First-principles data

When tetragonal CaCo<sub>4</sub>In<sub>6</sub> in No. 121 is calculated with HSE06, the density of electronic states g(E) within roughly 0.4 eV on either side of the Fermi level is 0.248 states/eV per atom, the spin polarization near the Fermi level is -12.92 % and the largest on-site spin moment is 1.919 μB.